Calculated properties

tetragonal Ag2CuVTe4 (P-42m) by r2SCAN+rVV10 and r2SCAN (remark: signs depend on the cell's orientation) -> e14 coefficient 0.15 C m⁻², e36 coefficient 0.17 C m⁻²
triclinic CaCoP2O7 (P-1), T/K = 300 by r2SCAN+U -> median heat-carrier MFP 4.2 nm, median speed of heat-carrying phonons 2.8 km/s, median lifetime of the phonons responsible for heat conduction 1.5 ps
monoclinic palladium(II) selenite (C2/m), hole carriers by r2SCAN + spin-orbit coupling (remark: The undoped crystal's own electrons and holes change the coefficient by 10 μV/K or more up to 10¹⁸ per cm³ at 600 K and up to 10¹⁹ at 900 K, and the second set's often at heavier doping and lower temperature too. Those values, of which some even have their sign reversed, hang on the gap, and on giving electrons and holes the same relaxation time. r2SCAN usually makes a gap too narrow. HSE06 gives these bands a gap of 2.18 eV) -> peak relaxation-time-normalized power factor at 300 K 12 ×10¹⁰ W/(m K² s), peak relaxation-time-normalized power factor at 600 K 24 ×10¹⁰ W/(m K² s), peak relaxation-time-normalized power factor at 900 K 33 ×10¹⁰ W/(m K² s)
rhombohedral InGaO3 (R-3), In 3d5/2 core level by hybrid DFT (HSE06) -> electron binding energy with the valence band edge Ev taken as zero 439.22 eV
MnN4H8Cl2 (C2/m) by r2SCAN+rVV10 -> rms vibrational amplitude of manganese along a single axis at T = 0 K 0.054 angstrom, rms vibrational amplitude of nitrogen along a single axis at T = 0 K 0.070 angstrom, rms vibrational amplitude of hydrogen along a single axis at T = 0 K 0.142 angstrom, rms vibrational amplitude of chlorine along a single axis at T = 0 K 0.064 angstrom
HoCuGe (P63mc) by DFT (r2SCAN) -> critical temperature Tc (Coulomb pseudopotential μ* = 0.10, 4f moments excluded) 0.00 K, critical temperature Tc (Coulomb pseudopotential μ* = 0.16, 4f moments excluded) 0.00 K
monoclinic CsRbSnTeS2 (C2/m), T/K = 300 by r2SCAN+rVV10 -> percentage ratio of third-order to harmonic forces under classical thermal sampling 22, Γ_4ph as a percentage of Γ_total for heat-carrying phonons 22, coherence contribution to lattice thermal conductivity in percent 23
triclinic Gd3NbO7 (P-1), T/K = 300 by DFT (r2SCAN) -> lattice thermal conductivity along the a axis within a single 100 nm grain 1.8 W/m-K, b-axis κph within one 100 nm crystallite 1.9 W/m-K, grain-interior phonon thermal conductivity parallel to c at 100 nm grain size 2.2 W/m-K
Sr3GeO (Pnma) by r2SCAN+rVV10 -> RMS atomic displacement (Sr, a axis, 298 K) 0.113 angstrom, r.m.s. amplitude of vibration of strontium parallel to the b axis at 298 K 0.109 angstrom, r.m.s. amplitude of thermal vibration of Sr along the c-axis at T = 298 K 0.109 angstrom, RMS atomic displacement (Ge, a axis, 298 K) 0.111 angstrom, r.m.s. amplitude of vibration of germanium parallel to the b axis at 298 K 0.106 angstrom, r.m.s. amplitude of thermal vibration of Ge along the c-axis at T = 298 K 0.106 angstrom
rhombohedral Mg2Al3TiS8 (R-3m) by DFT (r2SCAN) -> rms vibrational amplitude of magnesium along a single axis at T = 0 K 0.056 angstrom, rms vibrational amplitude of aluminum along a single axis at T = 0 K 0.054 angstrom, rms vibrational amplitude of titanium along a single axis at T = 0 K 0.046 angstrom, rms vibrational amplitude of sulfur along a single axis at T = 0 K 0.050 angstrom
tetragonal PrRhGe3 (I4mm) by DFT (r2SCAN) -> plasma frequency along the a axis 4.2 eV, plasma frequency ωp along c 4.0 eV
PdAs2 (C2/c), at 600 K by DFT (r2SCAN) -> median heat-carrier MFP 65 nm, median speed of heat-carrying phonons 2.4 km/s, median lifetime of the phonons responsible for heat conduction 22 ps